Simulation summary

HISS run on regular As–As bond carrying 2 additional F atoms, near the Al2O3/As-terminated In0.5Ga0.5As(001) interface, 1.2 Å into the In0.5Ga0.5As from interface 1, the upper As-terminated (001) face of In0.5Ga0.5As against Al2O3 (remark: one site in one model; a metastable level in HSE06; the passivant doesn't stay bonded at the defect; the defect moves or rebonds away from this site; includes a wider rearrangement of the stack; the same calculation in HSE06 missed its lab check) finished: transition level above valence band of In0.5Ga0.5As (-1/-2) = 0.52 eV